First-principles data

Compound  Space group  Case  Method  Result
monoclinic Ca1 Cu1 Mg1  P2_1/c, no. 14  -  r2SCAN meta-GGA  lattice constant a 6.530 Å; lattice parameter b 5.712 Å; unit-cell edge length c 7.924 Å; D_calc 3.078 g/cm3; average nearest-neighbour interatomic distance 2.735 Å; β (conventional cell) 110.9 degrees
scheelite-type SrMoO4  I4_1/a, no. 88  Sc dopant on a Mo site, site fraction 1/4  AM05  net spin magnetisation per cell 3 Bohr magnetons; largest atomic spin magnetic moment 0.565 Bohr magnetons
trigonal C5 Mo1 Si2 Ta2  P3m1, no. 156  -  r2SCAN meta-GGA  average DOS within approximately ±0.4 eV of the Fermi level 0.407 states/eV per atom
triclinic Pb6 S3 Se4 Sn1  P1, no. 1  neutral Pb vacancy (site 2 of 6), supercell size: 28 atoms, reference: pure elements  PET-OMat-S (machine-learned potential)  defect formation enthalpy ΔHf 1.44 eV